compound, system, method, remark, change in the cell's dipole moment on adsorption (positive if its positive end points outward) [e Å], zero-point correction to the adsorption energy [eV], "harmonic entropy of adsorption (250 °C, 1 bar) [J/(mol K)]"
amorphous HfO2 with 6.7 OH per nm², "bis(ethylbenzene)molybdenum adsorbed, 1.19 nm² cell", r2SCAN+rVV10, crowded by its periodic images; one patch of a glass that a learned potential made, 0.11, 0.03, -190
amorphous SiO₂ with 4.1 OH nm⁻² after the reaction O-H* + WCl₅ → O-WCl₄* + HCl, "H2 adsorbed, slab cell with a surface area of 1.45 nm²", r2SCAN+rVV10, one patch of a glass that a learned potential made; the precursor's own reaction is doubtful; the slab has a lower form, 0.00, 0.05, -66